Calculations on Ag2GeO2F2 (space group C2/m) with r2SCAN yield a mean Bader effective charge Q_B of Ag of 0.71 e, a mean Bader effective charge Q_B of Ge of 2.57 e, a mean Bader effective charge Q_B of O of -1.24 e and a mean Bader effective charge Q_B of F of -0.75 e.

Calculations on CuAu-I ordered In0.5Ga0.5As with r2SCAN+rVV10 yield a mean Bader effective charge Q_B of In of 0.82 e, a mean Bader effective charge Q_B of Ga of 0.77 e and a mean Bader effective charge Q_B of As of -0.80 e.

Calculations on CoNi3Pt12 (space group P4/mmm) with r2SCAN yield a mean Bader effective charge Q_B of Co of 0.79 e, a mean Bader effective charge Q_B of Ni of 0.56 e and a mean Bader effective charge Q_B of Pt of -0.21 e.

With r2SCAN, we obtain for SnCaP4O12 (space group C2/c) a mean Bader effective charge Q_B of Ca of 1.70 e, a mean Bader effective charge Q_B of Sn of 1.61 e, a mean Bader effective charge Q_B of P of 3.88 e and a mean Bader effective charge Q_B of O of -1.57 e.

With r2SCAN, we obtain for Y6RhGa2 (space group P-62m) a mean Bader effective charge Q_B of Y of 1.35 e, a mean Bader effective charge Q_B of Rh of -3.27 e and a mean Bader effective charge Q_B of Ga of -2.41 e.

With r2SCAN+rVV10, we obtain for PaCa2K3Te6 (space group C2/m) a mean Bader effective charge Q_B of K of 0.79 e, a mean Bader effective charge Q_B of Ca of 1.47 e, a mean Bader effective charge Q_B of Pa of 1.97 e and a mean Bader effective charge Q_B of Te of -1.22 e.

With r2SCAN, we obtain for In3RhNi2Mg3 (space group P-62m) a mean Bader effective charge Q_B of Mg of 1.56 e, a mean Bader effective charge Q_B of Ni of -0.82 e, a mean Bader effective charge Q_B of Rh of -2.16 e and a mean Bader effective charge Q_B of In of -0.29 e.

With r2SCAN, we obtain for ordered LiTa0.5Nb0.5IrAl (space group P-4m2) a mean Bader effective charge Q_B of Li of 0.83 e, a mean Bader effective charge Q_B of Ta of 1.21 e, a mean Bader effective charge Q_B of Nb of 1.14 e, a mean Bader effective charge Q_B of Ir of -3.67 e and a mean Bader effective charge Q_B of Al of 1.67 e.

With r2SCAN+rVV10, we obtain for C26H22Br2N2O2 (space group P-1) a mean Bader effective charge Q_B of C of 0.12 e, a mean Bader effective charge Q_B of H of 0.15 e, a mean Bader effective charge Q_B of O of -1.21 e, a mean Bader effective charge Q_B of N of -1.29 e and a mean Bader effective charge Q_B of Br of -0.74 e.

With r2SCAN, we obtain for Zn4Ag2Y (space group I4/mmm) a mean Bader effective charge Q_B of Y of 1.64 e, a mean Bader effective charge Q_B of Ag of -0.38 e and a mean Bader effective charge Q_B of Zn of -0.22 e.

With r2SCAN, we obtain for AlCr3Hf2 (space group R-3m) a mean Bader effective charge Q_B of Hf of 1.04 e, a mean Bader effective charge Q_B of Cr of -0.61 e and a mean Bader effective charge Q_B of Al of -0.25 e.

With r2SCAN, we obtain for PtRh4Co (space group P4/mmm) a mean Bader effective charge Q_B of Co of 0.38 e, a mean Bader effective charge Q_B of Rh of -0.05 e and a mean Bader effective charge Q_B of Pt of -0.20 e.

With r2SCAN+U, we obtain for SrCo2As2O8 (space group P-1) a mean Bader effective charge Q_B of Sr of 1.71 e, a mean Bader effective charge Q_B of Co of 1.43 e, a mean Bader effective charge Q_B of As of 2.80 e and a mean Bader effective charge Q_B of O of -1.27 e.

With r2SCAN, we obtain for Bi2MoO6 (space group P42/mnm) a mean Bader effective charge Q_B of Bi of 2.05 e, a mean Bader effective charge Q_B of Mo of 2.85 e and a mean Bader effective charge Q_B of O of -1.16 e.

With r2SCAN+rVV10, we obtain for La5Te5S (space group C2/m) a mean Bader effective charge Q_B of La of 1.60 e, a mean Bader effective charge Q_B of Te of -1.28 e and a mean Bader effective charge Q_B of S of -1.58 e.

Calculations on Np2PaCs3Se6 (space group C2/m) with r2SCAN+rVV10 yield a mean Bader effective charge Q_B of Cs of 0.75 e, a mean Bader effective charge Q_B of Pa of 2.01 e, a mean Bader effective charge Q_B of Np of 1.74 e and a mean Bader effective charge Q_B of Se of -1.29 e.

With r2SCAN, we obtain for WCaSr2O6 (space group I4/m) a mean Bader effective charge Q_B of Sr of 1.64 e, a mean Bader effective charge Q_B of Ca of 1.56 e, a mean Bader effective charge Q_B of W of 3.15 e and a mean Bader effective charge Q_B of O of -1.33 e.

Calculations on Pd2TiSc (space group Fm-3m) with r2SCAN yield a mean Bader effective charge Q_B of Sc of 1.61 e, a mean Bader effective charge Q_B of Ti of 1.37 e and a mean Bader effective charge Q_B of Pd of -1.49 e.

Calculations on C6H7Br2N (space group P21/c) with r2SCAN+rVV10 yield a mean Bader effective charge Q_B of C of 0.16 e, a mean Bader effective charge Q_B of H of 0.19 e, a mean Bader effective charge Q_B of N of -1.37 e and a mean Bader effective charge Q_B of Br of -0.44 e.

With r2SCAN, we obtain for TiPbTeO6 (space group P-31c) a mean Bader effective charge Q_B of Pb of 1.57 e, a mean Bader effective charge Q_B of Ti of 2.35 e, a mean Bader effective charge Q_B of Te of 3.42 e and a mean Bader effective charge Q_B of O of -1.22 e.

With r2SCAN+rVV10, we obtain for ZnCs3Br5 (space group I4/mcm) a mean Bader effective charge Q_B of Cs of 0.85 e, a mean Bader effective charge Q_B of Zn of 1.01 e and a mean Bader effective charge Q_B of Br of -0.71 e.

Calculations on NbCs6P4 (space group P63mc) with r2SCAN+rVV10 yield a mean Bader effective charge Q_B of Cs of 0.71 e, a mean Bader effective charge Q_B of Nb of 1.46 e and a mean Bader effective charge Q_B of P of -1.43 e.

Calculations on La5BaS8 (space group I-4) with r2SCAN yield a mean Bader effective charge Q_B of Ba of 1.40 e, a mean Bader effective charge Q_B of La of 1.85 e and a mean Bader effective charge Q_B of S of -1.33 e.

With r2SCAN, we obtain for Pd2Ca2P (space group Immm) a mean Bader effective charge Q_B of Ca of 1.38 e, a mean Bader effective charge Q_B of Pd of -0.88 e and a mean Bader effective charge Q_B of P of -0.99 e.

With r2SCAN+rVV10, we obtain for NpRh2Cs2S6 (space group C2/m) a mean Bader effective charge Q_B of Cs of 0.80 e, a mean Bader effective charge Q_B of Rh of 0.60 e, a mean Bader effective charge Q_B of Np of 1.97 e and a mean Bader effective charge Q_B of S of -0.79 e.

With r2SCAN+rVV10, we obtain for Ta2Se9 (space group P-1) a mean Bader effective charge Q_B of Ta of 1.61 e and a mean Bader effective charge Q_B of Se of -0.36 e.

With r2SCAN+U, we obtain for Mn2CaO4 (space group Fddd) a mean Bader effective charge Q_B of Ca of 1.60 e, a mean Bader effective charge Q_B of Mn of 1.76 e and a mean Bader effective charge Q_B of O of -1.28 e.

Calculations on WTiO4 (space group P2/m) with r2SCAN+U yield a mean Bader effective charge Q_B of Ti of 2.41 e, a mean Bader effective charge Q_B of W of 2.54 e and a mean Bader effective charge Q_B of O of -1.24 e.

With r2SCAN, we obtain for RuCaO3 (space group R-3) a mean Bader effective charge Q_B of Ca of 1.59 e, a mean Bader effective charge Q_B of Ru of 1.83 e and a mean Bader effective charge Q_B of O of -1.14 e.

Calculations on C8H14O10 (space group P21/c) with r2SCAN+rVV10 yield a mean Bader effective charge Q_B of C of 0.85 e, a mean Bader effective charge Q_B of H of 0.40 e and a mean Bader effective charge Q_B of O of -1.25 e.

With r2SCAN+U+rVV10, we obtain for CrCs2Cl5 (space group P4/mmm) a mean Bader effective charge Q_B of Cs of 0.88 e, a mean Bader effective charge Q_B of Cr of 1.68 e and a mean Bader effective charge Q_B of Cl of -0.69 e.

With r2SCAN, we obtain for Ir3Co4 (space group Immm) a mean Bader effective charge Q_B of Co of 0.41 e and a mean Bader effective charge Q_B of Ir of -0.54 e.